Ti₈Nb₂C₇N (No. 9), far pair; r²SCAN; shortest distance between the two N atoms 5.334 Å